Computed values

Crystal & Case & Method & Minimum Hirshfeld spin population on an OH ligand & Highest net Hirshfeld spin carried by any one hydroxo (OH) group \\
\hline
gaseous TaO(OH)3⁺ & doublet, cation of: trihydroxooxotantalum & ωB97X-D3(BJ) & 0.00 & 0.03 \\
gaseous GeH(OH)2 & name: hydridodihydroxogermanium & ωB97X-D3(BJ) & 0.10 & 0.11 \\